First-principles data

Calculations on electrons in BeZnSi2As4 [I-4] with HSE06 + SOC yield a thermopower S with 1e+18 carriers/cm³ at 900 K of -652 μV/K, a thermopower S with 1e+19 carriers/cm³ at 900 K of -454 μV/K, a thermopower S with 1e+20 carriers/cm³ at 900 K of -262 μV/K and a thermopower S with 1e+21 carriers/cm³ at 900 K of -110 μV/K.